Calculated properties

glassy InGaZnO₄, O atom (bonded to 1 Ga and 3 Zn; 3.38 Å from the defect) at interstitial H (charge +1; as a hydroxyl; nearest metals Zn at 2.4 Å, In at 2.7 Å, In at 2.9 Å, Zn at 2.9 Å and In at 2.9 Å); HSE06 on r2SCAN geometries (remark: such values missed their lab check; a learned potential made the glass; includes a lasting rearrangement of the glass); quadrupole coupling C_Q of ¹⁷O: 3.44 MHz
the reaction CH3CH* + O* → CH2CH* + OH* on Mo(111); harmonic transition-state theory on RPBE//rev-vdW-DF2; log10 of the forward rate constant in s⁻¹ (200 °C, per site at unit coverages): 3.1; log10 of the forward rate constant in s⁻¹ (300 °C, per site at unit coverages): 4.7; log10 of the forward rate constant in s⁻¹ (400 °C, per site at unit coverages): 5.8; log10 of the backward rate constant in s⁻¹ (300 °C, per site at unit coverages): 6.2
aqueous cleavage of the Si-Si bond of SiH3-SiH3 (a cluster model of silicon) by F⁻, 3 extra explicit H2O, [etchant] = 1 M, associative pathway; PBE0-D3(BJ)/SMD//B3LYP-D4 (remark: this method missed its lab check); Gibbs energy of the reactant complex relative to the separated reactants (25 °C): 32.9 kJ/mol; Gibbs energy of the first transition state relative to the separated reactants (Si-F forms, 25 °C): 61.2 kJ/mol; Gibbs energy of the first intermediate relative to the separated reactants (adduct, 25 °C): 58.9 kJ/mol; Gibbs energy of the second intermediate relative to the separated reactants (with the bond broken and a new group on the center, 25 °C): 95.1 kJ/mol; Gibbs energy of the third intermediate relative to the separated reactants (with the bond broken and a new group on the center, 25 °C): 84.5 kJ/mol; Gibbs energy of the fourth transition state relative to the separated reactants (H transfer, 25 °C): 91.6 kJ/mol
β-Si₃N₄, nitrogen–silicon divacancy, charge +1, spin 1, on the N site with 3 Si at a mean 1.73 Å, about C1 symmetry, nucleus: Si with 4 N at 1.69 to 1.74 Å, 1.69 Å from the atom with the most spin; r2SCAN on HSE06 geometries (remark: the isotropic part lacks core polarization); isotropic ²⁹Si hyperfine coupling a: 13.0 MHz; axial ²⁹Si hyperfine coupling b (A∥ = a + 2b): -1.26 MHz
3R-MoS₂, sulfur-site silicon, lattice site of multiplicity 3 and Wyckoff letter a, bonded to 3 Mo, bond lengths averaging 2.40 Å; HSE (remark: a lower state may be missing; a further charge may be stable; a charge may not be stable); lowest stable charge: -2 e
reactant-side complex on the gas-phase abstraction pathway from RhCl(PF₃)₂ + H to Rh(PF₃)₂ + HCl, spin doublet; PBE0-D3(BJ)//ωB97X-D3(BJ) (remark: not checked against measurements); enthalpy at 298 K relative to the separated reactants: -175.7 kJ/mol
pair of neutral Fe and Nb atoms in vacuum, for the lowest-energy unrestricted determinant found; scalar-relativistic Hartree-Fock (remark: unlike r2SCAN's); net number of unpaired spins (0.5 Å apart): 3
pre-abstraction complex for TiCl₄ + SiH₃ → TiCl₃ + SiH₃Cl (gas phase), spin doublet; ωB97X-D3(BJ); Ti-Cl distance (bond that the reaction breaks): 2.16 Å; Ti-Cl Mayer bond order (bond that the reaction breaks): 1.17; Si-Cl distance (bond that the reaction forms): 3.56 Å; Si-Cl Mayer bond order (bond that the reaction forms): 0.00